Simulation summary

initially bare Ag(111), after adsorbing 6.9 O per nm², reaction O(g) → O(surface), 0.86 nm² cell by RPBE//r2SCAN+rVV10 (remark: r2SCAN+rVV10 missed its lab check; a rebuilt layer, which a real surface needn't reach) -> mean reaction energy (from zero up to this coverage) -3.03 eV